{"compound": "TiVSn2O8", "space_group": "Immm", "method": "PBE0", "remark": "doubtful: the cell and its end members may not have kept one structure", "ΔH_mix relative to VSnO4 (Cmmm) and TiSnO4 (Cmmm) [meV atom⁻¹]": 5.889}